ZrO₂:(Al,H) in the polar Pca2₁ phase, 6.25% cation-site Al and 3.12% anion-site H, no applied stress, random alloy modelled by one Zr₃₀Al₂O₆₂H₂ SQS, single-domain, axis convention: 1 the longest axis, 3 parallel to P on the fluorite-referenced branch | r2SCAN+rVV10 (remark: not checked against measurements) | piezoelectric constant d33 -3.8 pm/V | piezoelectric constant d31 -2.6 pm/V | piezoelectric constant d32 -2.9 pm/V | piezoelectric constant d15 -3.4 pm/V | piezoelectric constant d24 8.8 pm/V | piezoelectric constant d33,f of a clamped film (along c) -5.60 pm/V